Relaxed structures from a DFT study of the reaction PCl3(g) → PCl2* + Cl* (dissociative adsorption; the two halves go to facing atoms of two dimer rows) at whichever two nearby dimer atoms give the lowest path (bare Ge and bare Ge) on clean Ge(001)-2×1

They can include metastable forms and reference structures, such as a clean host or a free molecule. Learned potentials proposed many of the starting structures, and made any amorphous part.

A slab (Cl3Ge112H32P), relaxed in r2SCAN+rVV10 with the first 64 atoms held:
148
Lattice="16.001 0 0 0 16.001 0 0 0 27.5" pbc="T T F"
H 2 0.829 6
H 6 0.829 6
H 10.001 0.829 6
H 14.001 0.829 6
H 2 3.171 6
H 6 3.171 6
H 10.001 3.171 6
H 14.001 3.171 6
H 2 4.829 6
H 6 4.829 6
H 10.001 4.829 6
H 14.001 4.829 6
H 2 7.171 6
H 6 7.171 6
H 10.001 7.171 6
H 14.001 7.171 6
H 2 8.83 6
H 6 8.83 6
H 10.001 8.83 6
H 14.001 8.83 6
H 2 11.172 6
H 6 11.172 6
H 10.001 11.172 6
H 14.001 11.172 6
H 2 12.83 6
H 6 12.83 6
H 10.001 12.83 6
H 14.001 12.83 6
H 2 15.172 6
H 6 15.172 6
H 10.001 15.172 6
H 14.001 15.172 6
Ge 2 2 7
Ge 6 2 7
Ge 10.001 2 7
Ge 14.001 2 7
Ge 2 6 7
Ge 6 6 7
Ge 10.001 6 7
Ge 14.001 6 7
Ge 2 10.001 7
Ge 6 10.001 7
Ge 10.001 10.001 7
Ge 14.001 10.001 7
Ge 2 14.001 7
Ge 6 14.001 7
Ge 10.001 14.001 7
Ge 14.001 14.001 7
Ge 0 2 8.414
Ge 4 2 8.414
Ge 8.001 2 8.414
Ge 12.001 2 8.414
Ge 0 6 8.414
Ge 4 6 8.414
Ge 8.001 6 8.414
Ge 12.001 6 8.414
Ge 0 10.001 8.414
Ge 4 10.001 8.414
Ge 8.001 10.001 8.414
Ge 12.001 10.001 8.414
Ge 0 14.001 8.414
Ge 4 14.001 8.414
Ge 8.001 14.001 8.414
Ge 12.001 14.001 8.414
Ge 4.065 0 9.825
Ge 7.989 0 9.825
Ge 12.065 0 9.824
Ge 15.99 0.001 9.826
Ge 4.012 4 9.825
Ge 7.938 4 9.824
Ge 12.011 3.999 9.824
Ge 15.935 4 9.824
Ge 4.062 8 9.824
Ge 7.988 8.001 9.824
Ge 12.063 7.999 9.823
Ge 15.985 8.002 9.823
Ge 4.013 12 9.825
Ge 7.939 12.001 9.824
Ge 12.017 12.002 9.821
Ge 15.938 12 9.825
Ge 2.035 0.004 11.148
Ge 10.034 -0.001 11.145
Ge 1.965 4.002 11.144
Ge 9.968 3.999 11.147
Ge 2.028 8.007 11.141
Ge 10.033 7.997 11.144
Ge 1.969 12 11.147
Ge 9.974 12.004 11.14
Ge 6.032 0 11.33
Ge 14.033 -0.001 11.33
Ge 5.97 4 11.329
Ge 13.967 3.999 11.329
Ge 6.03 7.999 11.327
Ge 14.029 8 11.329
Ge 5.97 12.001 11.329
Ge 13.97 12.001 11.33
Ge 2.003 2.006 12.54
Ge 10.003 1.998 12.536
Ge 1.993 6.007 12.524
Ge 9.992 5.998 12.537
Ge 2.005 10 12.541
Ge 10.007 10.003 12.522
Ge 2.002 14.002 12.534
Ge 10.003 14 12.533
Ge 6.003 2 12.791
Ge 14.002 1.999 12.79
Ge 6.002 6 12.789
Ge 13.99 5.999 12.79
Ge 6.004 9.999 12.786
Ge 13.993 10 12.79
Ge 6.003 14 12.792
Ge 14.001 14 12.793
Ge 3.919 1.874 14.134
Ge 11.917 1.871 14.129
Ge 0.087 2.126 14.131
Ge 8.089 2.128 14.13
Ge 0.079 5.859 14.12
Ge 8.086 5.87 14.128
Ge 3.905 6.121 14.106
Ge 11.905 6.136 14.132
Ge 3.923 9.881 14.135
Ge 11.907 9.868 14.13
Ge 0.081 10.132 14.125
Ge 8.101 10.129 14.1
Ge 0.089 13.869 14.129
Ge 8.091 13.867 14.13
Ge 3.916 14.132 14.129
Ge 11.913 14.129 14.131
Ge 8.989 -0.001 14.916
Ge 3.018 4.002 14.923
Ge 11.015 4.001 14.909
Ge 0.952 7.994 14.906
Ge 8.97 7.998 14.932
Ge 3.016 12.005 14.921
Ge 11.01 11.999 14.912
Ge 0.989 15.998 14.916
Ge 3.379 0 15.743
Ge 11.38 0.001 15.743
Ge 0.622 3.999 15.745
Ge 8.628 4.001 15.74
Ge 3.348 7.988 15.694
Ge 0.624 11.999 15.742
Ge 8.619 11.986 15.736
Ge 11.374 8.003 15.759
Cl 6.645 8.612 17.097
Cl 5.643 5.601 17.42
P 5.387 7.455 18.294
Cl 6.624 7.224 19.941

A slab (Cl3Ge112H34P), relaxed in r2SCAN+rVV10 with the first 64 atoms held:
150
Lattice="16.001 0 0 0 16.001 0 0 0 27.5" pbc="T T F"
H 2 0.829 6
H 6 0.829 6
H 10.001 0.829 6
H 14.001 0.829 6
H 2 3.171 6
H 6 3.171 6
H 10.001 3.171 6
H 14.001 3.171 6
H 2 4.829 6
H 6 4.829 6
H 10.001 4.829 6
H 14.001 4.829 6
H 2 7.171 6
H 6 7.171 6
H 10.001 7.171 6
H 14.001 7.171 6
H 2 8.83 6
H 6 8.83 6
H 10.001 8.83 6
H 14.001 8.83 6
H 2 11.172 6
H 6 11.172 6
H 10.001 11.172 6
H 14.001 11.172 6
H 2 12.83 6
H 6 12.83 6
H 10.001 12.83 6
H 14.001 12.83 6
H 2 15.172 6
H 6 15.172 6
H 10.001 15.172 6
H 14.001 15.172 6
Ge 2 2 7
Ge 6 2 7
Ge 10.001 2 7
Ge 14.001 2 7
Ge 2 6 7
Ge 6 6 7
Ge 10.001 6 7
Ge 14.001 6 7
Ge 2 10.001 7
Ge 6 10.001 7
Ge 10.001 10.001 7
Ge 14.001 10.001 7
Ge 2 14.001 7
Ge 6 14.001 7
Ge 10.001 14.001 7
Ge 14.001 14.001 7
Ge 0 2 8.414
Ge 4 2 8.414
Ge 8.001 2 8.414
Ge 12.001 2 8.414
Ge 0 6 8.414
Ge 4 6 8.414
Ge 8.001 6 8.414
Ge 12.001 6 8.414
Ge 0 10.001 8.414
Ge 4 10.001 8.414
Ge 8.001 10.001 8.414
Ge 12.001 10.001 8.414
Ge 0 14.001 8.414
Ge 4 14.001 8.414
Ge 8.001 14.001 8.414
Ge 12.001 14.001 8.414
Ge 4.06 0 9.828
Ge 7.986 0 9.831
Ge 12.063 0 9.825
Ge 15.991 0 9.832
Ge 4.016 3.996 9.82
Ge 7.946 3.998 9.822
Ge 12.019 3.997 9.821
Ge 15.946 3.997 9.821
Ge 4.046 8 9.825
Ge 7.98 8.001 9.822
Ge 12.052 8 9.825
Ge 15.98 8.001 9.823
Ge 4.016 12.004 9.819
Ge 7.946 12.004 9.821
Ge 12.02 12.003 9.82
Ge 15.946 12.004 9.821
Ge 1.977 3.999 11.141
Ge 9.979 4 11.141
Ge 10.02 8 11.146
Ge 1.978 12.001 11.14
Ge 9.98 11.999 11.14
Ge 2.036 0 11.165
Ge 10.034 0 11.154
Ge 2.017 8.001 11.151
Ge 6.024 0 11.338
Ge 14.026 0 11.334
Ge 5.974 3.993 11.319
Ge 13.977 3.997 11.323
Ge 6.016 8.001 11.322
Ge 14.018 8.001 11.328
Ge 5.973 12.009 11.319
Ge 13.976 12.005 11.322
Ge 1.99 2.01 12.549
Ge 9.992 2.005 12.541
Ge 1.953 5.99 12.515
Ge 9.964 5.993 12.516
Ge 1.952 10.012 12.515
Ge 9.964 10.008 12.517
Ge 1.99 13.991 12.547
Ge 9.992 13.994 12.537
Ge 5.991 2.004 12.797
Ge 13.997 2.003 12.792
Ge 6.025 5.991 12.773
Ge 14.032 5.992 12.783
Ge 6.025 10.011 12.771
Ge 14.031 10.01 12.781
Ge 5.991 13.998 12.799
Ge 13.997 13.999 12.793
Ge 3.906 1.867 14.147
Ge 11.91 1.863 14.136
Ge 0.073 2.135 14.143
Ge 8.076 2.133 14.137
Ge 0.113 5.897 14.13
Ge 8.107 5.874 14.116
Ge 3.907 6.008 14.053
Ge 11.911 6.021 14.064
Ge 3.907 9.994 14.052
Ge 11.911 9.981 14.064
Ge 0.112 10.104 14.129
Ge 8.105 10.127 14.117
Ge 0.075 13.865 14.141
Ge 8.079 13.869 14.134
Ge 3.905 14.135 14.146
Ge 11.908 14.14 14.134
Ge 0.973 -0.001 14.914
Ge 8.979 0.001 14.915
Ge 10.952 3.955 14.944
Ge 10.951 12.048 14.943
Ge 2.951 3.958 14.968
Ge 2.951 12.043 14.967
Ge 8.682 8.001 15.221
Ge 0.642 8.001 15.283
Ge 3.147 8.002 15.271
Ge 11.185 8.001 15.321
Ge 3.361 0 15.749
Ge 11.369 0.001 15.745
Ge 0.558 4.017 15.763
Ge 8.566 4.011 15.76
Ge 0.558 11.984 15.764
Ge 8.565 11.992 15.76
H 0.214 8.002 16.76
H 11.714 8.001 16.762
Cl 7.985 8.001 17.303
P 4.03 8.002 17.464
Cl 2.9 6.39 18.136
Cl 2.924 9.636 18.125

A slab (Cl3Ge112H32P), relaxed in r2SCAN+rVV10 with the first 64 atoms held:
148
Lattice="16.001 0 0 0 16.001 0 0 0 27.5" pbc="T T F"
H 2 0.829 6
H 6 0.829 6
H 10.001 0.829 6
H 14.001 0.829 6
H 2 3.171 6
H 6 3.171 6
H 10.001 3.171 6
H 14.001 3.171 6
H 2 4.829 6
H 6 4.829 6
H 10.001 4.829 6
H 14.001 4.829 6
H 2 7.171 6
H 6 7.171 6
H 10.001 7.171 6
H 14.001 7.171 6
H 2 8.83 6
H 6 8.83 6
H 10.001 8.83 6
H 14.001 8.83 6
H 2 11.172 6
H 6 11.172 6
H 10.001 11.172 6
H 14.001 11.172 6
H 2 12.83 6
H 6 12.83 6
H 10.001 12.83 6
H 14.001 12.83 6
H 2 15.172 6
H 6 15.172 6
H 10.001 15.172 6
H 14.001 15.172 6
Ge 2 2 7
Ge 6 2 7
Ge 10.001 2 7
Ge 14.001 2 7
Ge 2 6 7
Ge 6 6 7
Ge 10.001 6 7
Ge 14.001 6 7
Ge 2 10.001 7
Ge 6 10.001 7
Ge 10.001 10.001 7
Ge 14.001 10.001 7
Ge 2 14.001 7
Ge 6 14.001 7
Ge 10.001 14.001 7
Ge 14.001 14.001 7
Ge 0 2 8.414
Ge 4 2 8.414
Ge 8.001 2 8.414
Ge 12.001 2 8.414
Ge 0 6 8.414
Ge 4 6 8.414
Ge 8.001 6 8.414
Ge 12.001 6 8.414
Ge 0 10.001 8.414
Ge 4 10.001 8.414
Ge 8.001 10.001 8.414
Ge 12.001 10.001 8.414
Ge 0 14.001 8.414
Ge 4 14.001 8.414
Ge 8.001 14.001 8.414
Ge 12.001 14.001 8.414
Ge 4.062 0 9.826
Ge 7.986 0 9.83
Ge 12.062 0 9.823
Ge 15.991 0 9.83
Ge 4.015 3.997 9.819
Ge 7.947 3.999 9.822
Ge 12.017 3.997 9.821
Ge 15.948 3.998 9.823
Ge 4.047 8 9.826
Ge 7.98 8.001 9.823
Ge 12.053 8 9.826
Ge 15.981 8.001 9.825
Ge 4.015 12.004 9.819
Ge 7.947 12.003 9.821
Ge 12.017 12.003 9.821
Ge 15.947 12.003 9.823
Ge 1.976 4 11.147
Ge 9.98 4 11.147
Ge 10.02 7.999 11.148
Ge 1.976 12.002 11.147
Ge 9.981 11.997 11.146
Ge 2.036 0.001 11.157
Ge 10.034 -0.001 11.151
Ge 2.016 8.001 11.156
Ge 6.025 0 11.337
Ge 14.027 0.001 11.329
Ge 5.973 3.99 11.315
Ge 13.976 3.993 11.32
Ge 6.017 8.001 11.325
Ge 14.02 8.001 11.33
Ge 5.974 12.012 11.315
Ge 13.975 12.009 11.32
Ge 1.993 2.007 12.545
Ge 9.994 2.001 12.541
Ge 1.962 5.998 12.529
Ge 9.953 6 12.527
Ge 1.963 10.005 12.53
Ge 9.953 9.998 12.527
Ge 1.993 13.996 12.543
Ge 9.993 13.996 12.537
Ge 5.992 2.003 12.796
Ge 13.996 2 12.789
Ge 6.023 5.985 12.768
Ge 14.029 5.99 12.781
Ge 6.023 10.017 12.767
Ge 14.028 10.012 12.779
Ge 5.993 13.999 12.798
Ge 13.996 14.003 12.79
Ge 3.907 1.864 14.144
Ge 11.911 1.862 14.134
Ge 0.074 2.131 14.134
Ge 8.077 2.135 14.136
Ge 0.101 5.895 14.133
Ge 8.093 5.868 14.122
Ge 3.92 6.007 14.066
Ge 11.92 6.033 14.073
Ge 3.92 9.995 14.067
Ge 11.918 9.973 14.072
Ge 0.099 10.105 14.132
Ge 8.092 10.135 14.122
Ge 0.075 13.871 14.133
Ge 8.081 13.869 14.133
Ge 3.906 14.137 14.143
Ge 11.91 14.144 14.133
Ge 0.976 0 14.912
Ge 8.979 0.002 14.914
Ge 10.96 3.959 14.933
Ge 10.958 12.048 14.932
Ge 2.951 3.956 14.957
Ge 2.951 12.045 14.96
Ge 8.653 8.001 15.218
Ge 0.621 8.001 15.31
Ge 3.139 8.001 15.268
Ge 11.185 8.003 15.358
Ge 11.369 0.002 15.746
Ge 3.363 0 15.75
Ge 0.56 4.008 15.752
Ge 8.575 4.008 15.761
Ge 0.558 11.992 15.752
Ge 8.574 11.996 15.761
Cl 7.91 8 17.284
P 3.977 8.004 17.481
Cl 2.83 6.388 18.115
Cl 2.842 9.632 18.107

A slab (Cl3Ge112H32P), relaxed in r2SCAN+rVV10 with the first 64 atoms held:
148
Lattice="16.001 0 0 0 16.001 0 0 0 27.5" pbc="T T F"
H 2 0.829 6
H 6 0.829 6
H 10.001 0.829 6
H 14.001 0.829 6
H 2 3.171 6
H 6 3.171 6
H 10.001 3.171 6
H 14.001 3.171 6
H 2 4.829 6
H 6 4.829 6
H 10.001 4.829 6
H 14.001 4.829 6
H 2 7.171 6
H 6 7.171 6
H 10.001 7.171 6
H 14.001 7.171 6
H 2 8.83 6
H 6 8.83 6
H 10.001 8.83 6
H 14.001 8.83 6
H 2 11.172 6
H 6 11.172 6
H 10.001 11.172 6
H 14.001 11.172 6
H 2 12.83 6
H 6 12.83 6
H 10.001 12.83 6
H 14.001 12.83 6
H 2 15.172 6
H 6 15.172 6
H 10.001 15.172 6
H 14.001 15.172 6
Ge 2 2 7
Ge 6 2 7
Ge 10.001 2 7
Ge 14.001 2 7
Ge 2 6 7
Ge 6 6 7
Ge 10.001 6 7
Ge 14.001 6 7
Ge 2 10.001 7
Ge 6 10.001 7
Ge 10.001 10.001 7
Ge 14.001 10.001 7
Ge 2 14.001 7
Ge 6 14.001 7
Ge 10.001 14.001 7
Ge 14.001 14.001 7
Ge 0 2 8.414
Ge 4 2 8.414
Ge 8.001 2 8.414
Ge 12.001 2 8.414
Ge 0 6 8.414
Ge 4 6 8.414
Ge 8.001 6 8.414
Ge 12.001 6 8.414
Ge 0 10.001 8.414
Ge 4 10.001 8.414
Ge 8.001 10.001 8.414
Ge 12.001 10.001 8.414
Ge 0 14.001 8.414
Ge 4 14.001 8.414
Ge 8.001 14.001 8.414
Ge 12.001 14.001 8.414
Ge 4.05 0.003 9.816
Ge 7.98 0 9.821
Ge 15.986 0.003 9.819
Ge 4.02 4.002 9.834
Ge 7.941 4 9.833
Ge 12.007 3.996 9.827
Ge 15.939 3.999 9.82
Ge 4.054 7.996 9.822
Ge 7.982 8.001 9.829
Ge 12.048 8.006 9.838
Ge 15.987 7.999 9.823
Ge 4.016 12 9.824
Ge 7.955 12 9.824
Ge 12.038 12.004 9.808
Ge 15.948 12.002 9.82
Ge 12.058 15.996 9.826
Ge 2.026 0.003 11.145
Ge 10.016 0.005 11.147
Ge 1.967 4.003 11.145
Ge 2.029 7.997 11.149
Ge 1.974 11.997 11.148
Ge 10.003 11.994 11.124
Ge 9.97 4.009 11.163
Ge 10.006 7.988 11.176
Ge 6.016 0.019 11.311
Ge 14.034 0.007 11.322
Ge 13.97 3.998 11.317
Ge 6.018 7.972 11.323
Ge 14.032 7.994 11.321
Ge 5.984 11.989 11.322
Ge 13.983 12.005 11.321
Ge 5.979 4.018 11.352
Ge 1.998 2.002 12.535
Ge 1.995 5.998 12.544
Ge 2.002 9.999 12.542
Ge 10.078 10.03 12.537
Ge 2.002 14.002 12.53
Ge 10.075 13.982 12.512
Ge 10.015 1.996 12.551
Ge 9.967 5.989 12.572
Ge 5.951 14.01 12.748
Ge 5.994 2.003 12.796
Ge 14.003 2.005 12.784
Ge 6.023 6.009 12.846
Ge 13.979 5.987 12.774
Ge 5.961 9.978 12.768
Ge 14.008 10 12.762
Ge 14.021 14.014 12.775
Ge 3.906 1.876 14.134
Ge 11.929 1.894 14.143
Ge 0.083 2.13 14.128
Ge 8.08 2.171 14.138
Ge 0.055 5.854 14.112
Ge 3.907 6.135 14.146
Ge 11.913 6.154 14.126
Ge 11.955 9.824 14.115
Ge 8.074 9.881 14.05
Ge 0.071 10.139 14.11
Ge 0.094 13.87 14.124
Ge 8.054 14.044 14.052
Ge 3.901 14.134 14.136
Ge 11.942 14.15 14.108
Ge 8.124 5.919 14.191
Ge 3.904 9.853 14.153
Ge 0.984 0.001 14.915
Ge 9.089 0.091 14.917
Ge 3.003 4.006 14.922
Ge 11.013 4.027 14.918
Ge 0.924 7.993 14.877
Ge 3.014 11.994 14.916
Ge 8.932 11.959 14.912
Ge 11.447 11.988 15.175
Ge 8.977 7.963 15.312
Ge 0.607 4.001 15.743
Ge 3.29 7.989 15.743
Ge 0.617 11.995 15.741
Ge 3.375 0.007 15.752
Ge 11.461 -0.001 15.754
Ge 8.629 4.012 15.766
Ge 11.503 8.007 15.787
Cl 6.142 8.233 17.212
Cl 11.819 12.017 17.333
P 8.193 8.516 17.462
Cl 8.745 6.777 18.445

A slab (Cl3Ge112H32P), relaxed in r2SCAN+rVV10 with the first 64 atoms held:
148
Lattice="16.001 0 0 0 16.001 0 0 0 27.5" pbc="T T F"
H 2 0.829 6
H 6 0.829 6
H 10.001 0.829 6
H 14.001 0.829 6
H 2 3.171 6
H 6 3.171 6
H 10.001 3.171 6
H 14.001 3.171 6
H 2 4.829 6
H 6 4.829 6
H 10.001 4.829 6
H 14.001 4.829 6
H 2 7.171 6
H 6 7.171 6
H 10.001 7.171 6
H 14.001 7.171 6
H 2 8.83 6
H 6 8.83 6
H 10.001 8.83 6
H 14.001 8.83 6
H 2 11.172 6
H 6 11.172 6
H 10.001 11.172 6
H 14.001 11.172 6
H 2 12.83 6
H 6 12.83 6
H 10.001 12.83 6
H 14.001 12.83 6
H 2 15.172 6
H 6 15.172 6
H 10.001 15.172 6
H 14.001 15.172 6
Ge 2 2 7
Ge 6 2 7
Ge 10.001 2 7
Ge 14.001 2 7
Ge 2 6 7
Ge 6 6 7
Ge 10.001 6 7
Ge 14.001 6 7
Ge 2 10.001 7
Ge 6 10.001 7
Ge 10.001 10.001 7
Ge 14.001 10.001 7
Ge 2 14.001 7
Ge 6 14.001 7
Ge 10.001 14.001 7
Ge 14.001 14.001 7
Ge 0 2 8.414
Ge 4 2 8.414
Ge 8.001 2 8.414
Ge 12.001 2 8.414
Ge 0 6 8.414
Ge 4 6 8.414
Ge 8.001 6 8.414
Ge 12.001 6 8.414
Ge 0 10.001 8.414
Ge 4 10.001 8.414
Ge 8.001 10.001 8.414
Ge 12.001 10.001 8.414
Ge 0 14.001 8.414
Ge 4 14.001 8.414
Ge 8.001 14.001 8.414
Ge 12.001 14.001 8.414
Ge 4.053 0.002 9.822
Ge 7.977 0 9.823
Ge 15.984 0.003 9.82
Ge 4.021 4.003 9.836
Ge 7.94 4.001 9.833
Ge 12.002 3.997 9.829
Ge 15.936 4 9.821
Ge 4.056 7.995 9.819
Ge 7.987 7.998 9.824
Ge 12.062 7.998 9.823
Ge 15.992 7.999 9.822
Ge 4.013 12.003 9.823
Ge 7.955 12.001 9.824
Ge 12.035 12.008 9.808
Ge 15.945 12.003 9.82
Ge 12.047 15.995 9.834
Ge 2.025 0.004 11.145
Ge 1.966 4.003 11.144
Ge 2.032 8 11.149
Ge 10.028 7.972 11.146
Ge 1.972 12 11.147
Ge 10.003 11.994 11.125
Ge 9.964 4.007 11.171
Ge 10.003 15.99 11.165
Ge 6.021 0.018 11.325
Ge 14.029 0.008 11.322
Ge 13.965 4 11.319
Ge 6.02 7.978 11.317
Ge 14.036 7.994 11.316
Ge 5.981 12.002 11.317
Ge 13.98 12.007 11.32
Ge 5.981 4.022 11.355
Ge 1.996 2.003 12.535
Ge 1.993 5.999 12.542
Ge 2.004 10.002 12.54
Ge 10.097 9.998 12.484
Ge 1.995 14.003 12.531
Ge 10.037 13.966 12.543
Ge 10.004 1.991 12.557
Ge 9.97 5.998 12.572
Ge 5.956 9.989 12.748
Ge 5.995 2.009 12.805
Ge 14 2.005 12.785
Ge 6.024 6.02 12.845
Ge 13.977 5.993 12.775
Ge 14.008 9.998 12.759
Ge 5.96 14.009 12.771
Ge 14.011 14.016 12.776
Ge 8.109 9.924 13.941
Ge 3.903 1.878 14.135
Ge 11.924 1.895 14.142
Ge 0.08 2.13 14.128
Ge 0.055 5.855 14.112
Ge 3.905 6.137 14.142
Ge 11.91 6.167 14.13
Ge 11.947 9.829 14.096
Ge 0.071 10.14 14.108
Ge 0.085 13.87 14.126
Ge 8.047 14.042 14.117
Ge 3.896 14.135 14.137
Ge 11.928 14.152 14.104
Ge 8.078 2.187 14.156
Ge 8.127 5.954 14.198
Ge 3.907 9.861 14.15
Ge 0.978 0 14.915
Ge 3.001 4.009 14.922
Ge 11.018 4.036 14.914
Ge 0.922 7.994 14.876
Ge 3.009 11.996 14.918
Ge 9.078 0.109 14.951
Ge 8.929 11.929 15.009
Ge 11.458 11.99 15.166
Ge 8.958 8.047 15.267
Ge 0.605 4.002 15.742
Ge 3.286 7.993 15.735
Ge 0.611 11.995 15.742
Ge 3.369 0.007 15.752
Ge 11.46 0.004 15.757
Ge 8.641 4.043 15.761
Ge 11.48 8.028 15.782
Cl 6.117 8.653 17.152
Cl 11.983 12.027 17.292
P 8.163 8.568 17.454
Cl 8.655 10.617 17.531

A slab (Cl3Ge112H32P), relaxed in r2SCAN+rVV10 with the first 64 atoms held:
148
Lattice="16.001 0 0 0 16.001 0 0 0 27.5" pbc="T T F"
H 2 0.829 6
H 6 0.829 6
H 10.001 0.829 6
H 14.001 0.829 6
H 2 3.171 6
H 6 3.171 6
H 10.001 3.171 6
H 14.001 3.171 6
H 2 4.829 6
H 6 4.829 6
H 10.001 4.829 6
H 14.001 4.829 6
H 2 7.171 6
H 6 7.171 6
H 10.001 7.171 6
H 14.001 7.171 6
H 2 8.83 6
H 6 8.83 6
H 10.001 8.83 6
H 14.001 8.83 6
H 2 11.172 6
H 6 11.172 6
H 10.001 11.172 6
H 14.001 11.172 6
H 2 12.83 6
H 6 12.83 6
H 10.001 12.83 6
H 14.001 12.83 6
H 2 15.172 6
H 6 15.172 6
H 10.001 15.172 6
H 14.001 15.172 6
Ge 2 2 7
Ge 6 2 7
Ge 10.001 2 7
Ge 14.001 2 7
Ge 2 6 7
Ge 6 6 7
Ge 10.001 6 7
Ge 14.001 6 7
Ge 2 10.001 7
Ge 6 10.001 7
Ge 10.001 10.001 7
Ge 14.001 10.001 7
Ge 2 14.001 7
Ge 6 14.001 7
Ge 10.001 14.001 7
Ge 14.001 14.001 7
Ge 0 2 8.414
Ge 4 2 8.414
Ge 8.001 2 8.414
Ge 12.001 2 8.414
Ge 0 6 8.414
Ge 4 6 8.414
Ge 8.001 6 8.414
Ge 12.001 6 8.414
Ge 0 10.001 8.414
Ge 4 10.001 8.414
Ge 8.001 10.001 8.414
Ge 12.001 10.001 8.414
Ge 0 14.001 8.414
Ge 4 14.001 8.414
Ge 8.001 14.001 8.414
Ge 12.001 14.001 8.414
Ge 4.05 0.003 9.817
Ge 7.98 0 9.821
Ge 15.982 0.003 9.821
Ge 4.018 4.002 9.831
Ge 7.945 4.001 9.832
Ge 12.011 3.997 9.83
Ge 15.936 4.001 9.825
Ge 4.053 7.996 9.816
Ge 7.987 8 9.825
Ge 12.056 8.003 9.831
Ge 15.985 7.999 9.823
Ge 4.011 12.002 9.82
Ge 7.959 12.001 9.822
Ge 12.04 12.004 9.812
Ge 15.943 12.001 9.824
Ge 12.052 15.996 9.831
Ge 2.024 0.003 11.143
Ge 1.967 4.004 11.145
Ge 2.029 7.999 11.144
Ge 1.972 11.999 11.148
Ge 10.006 11.988 11.126
Ge 9.973 4.004 11.166
Ge 10.019 7.979 11.161
Ge 10.01 15.994 11.158
Ge 6.017 0.02 11.312
Ge 14.029 0.008 11.328
Ge 5.979 4.015 11.341
Ge 13.969 4.007 11.332
Ge 6.017 7.974 11.31
Ge 14.032 7.995 11.327
Ge 5.981 12.002 11.307
Ge 13.981 11.999 11.336
Ge 1.998 2.001 12.533
Ge 1.996 6.002 12.54
Ge 2.001 9.998 12.538
Ge 10.078 10.011 12.518
Ge 1.998 14.004 12.53
Ge 10.061 13.967 12.528
Ge 10.008 1.991 12.553
Ge 9.975 5.99 12.567
Ge 5.955 9.99 12.734
Ge 5.952 14.012 12.748
Ge 5.994 2.007 12.793
Ge 14 2.006 12.792
Ge 6.022 6.007 12.824
Ge 13.978 6.002 12.8
Ge 14.003 9.988 12.788
Ge 14.012 14.013 12.785
Ge 8.071 9.901 13.985
Ge 3.908 1.878 14.13
Ge 11.919 1.897 14.147
Ge 0.086 2.134 14.129
Ge 8.073 2.18 14.144
Ge 0.075 5.873 14.127
Ge 3.916 6.138 14.131
Ge 11.931 9.818 14.133
Ge 3.914 9.863 14.135
Ge 0.086 10.125 14.125
Ge 0.092 13.873 14.127
Ge 8.043 14.048 14.072
Ge 3.901 14.139 14.131
Ge 11.93 14.148 14.119
Ge 8.118 5.937 14.162
Ge 11.899 6.175 14.151
Ge 0.986 0.004 14.916
Ge 9.073 0.101 14.929
Ge 3.01 4.011 14.915
Ge 11.004 4.036 14.918
Ge 0.984 7.997 14.919
Ge 3.017 11.998 14.908
Ge 8.916 11.953 14.934
Ge 11.435 11.988 15.19
Ge 8.89 8 15.302
Ge 3.38 0.009 15.748
Ge 0.62 4.005 15.741
Ge 8.619 4.038 15.75
Ge 0.626 11.997 15.74
Ge 11.442 0.001 15.764
Ge 3.38 7.997 15.757
Ge 11.428 8.02 15.829
P 7.633 8.341 17.286
Cl 11.844 12.028 17.338
Cl 8.453 10.195 17.821
Cl 8.705 7.045 18.492
